compound	case	functional	remark	result
gaseous AsCl2(NiPr2)	name: dichloro(diisopropylamino)arsine	B2GP-PLYP-D3(BJ)//ωB97X-D3(BJ)	not checked against measurements	IE_v 8.51 eV; adiabatic EA 1.27 eV; negative-ion vertical detachment energy 3.39 eV
gaseous HfCl2(NEtMe)	name: dichloro(ethylmethylamido)hafnium	CCSD(T)//ωB97X-D3(BJ)	not checked against measurements	IE_v 6.91 eV; adiabatic ionization potential with rearrangement of the cation 6.46 eV; vertical first electron affinity 0.88 eV; adiabatic EA 0.98 eV; negative-ion vertical detachment energy 1.14 eV
gaseous NbCl4(NHtBu)	name: (tert-butylamido)tetrachloroniobium	ωB97M-V//ωB97X-D3(BJ)	not checked against measurements	IE_v 9.93 eV; vertical first electron affinity 2.45 eV; adiabatic EA 2.98 eV; negative-ion vertical detachment energy 3.27 eV
gaseous AlMe2(NEt2)	name: (diethylamido)dimethylaluminium	CCSD(T)//ωB97X-D3(BJ)	-	IE_v 8.09 eV
gaseous NbF5(NMe3)	name: pentafluoro(trimethylamine)niobium	B2GP-PLYP-D3(BJ)//ωB97X-D3(BJ)	not checked against measurements	IE_v 11.15 eV; adiabatic ionisation potential (AIP) for forming the cation as weakly bound fragments 8.79 eV; vertical first electron affinity 0.56 eV; adiabatic EA 1.33 eV; negative-ion vertical detachment energy 1.92 eV
gaseous SbMe2(tBu)	name: (tert-butyl)dimethylantimony	r²SCAN-D4//ωB97X-D3(BJ)	not checked against measurements	IE_v 7.86 eV; IP_ad 7.43 eV
gaseous SiF3(NHtBu)	name: (tert-butylamino)trifluorosilane	CCSD(T)//ωB97X-D3(BJ)	not checked against measurements	IE_v 9.94 eV; IP_ad 9.30 eV
gaseous Y(OEt)3	name: triethoxoyttrium	r²SCAN-D4//ωB97X-D3(BJ)	not checked against measurements	IE_v 8.10 eV; IP_ad 8.10 eV; vertical first electron affinity 0.39 eV; adiabatic EA 0.59 eV; negative-ion vertical detachment energy 0.73 eV
gaseous Ti(OMe)3(OSiMe3)	name: trimethoxo(trimethylsiloxo)titanium	B2GP-PLYP-D3(BJ)//ωB97X-D3(BJ)	not checked against measurements	IE_v 9.55 eV; IP_ad 8.62 eV; adiabatic EA 0.32 eV; negative-ion vertical detachment energy 1.18 eV
gaseous TiPh(OMe)3	name: trimethoxo(phenyl)titanium	ωB97M-V//ωB97X-D3(BJ)	not checked against measurements	IE_v 8.52 eV; IP_ad 7.94 eV; adiabatic EA 0.79 eV; negative-ion vertical detachment energy 1.48 eV
gaseous V(tBu)Cl3	name: (tert-butyl)trichlorovanadium	PBE0-D3(BJ)//ωB97X-D3(BJ)	not checked against measurements	IE_v 8.47 eV; adiabatic ionization potential with rearrangement of the cation 8.01 eV; vertical first electron affinity 2.49 eV; adiabatic EA with rearrangement of the anion 3.13 eV; vertical detachment energy (VDE) of the structurally rearranged anion 3.57 eV
gaseous S(NEt2)2	name: bis(diethylamido)sulfur	ωB97M-V//ωB97X-D3(BJ)	not checked against measurements	IE_v 8.08 eV; IP_ad 6.96 eV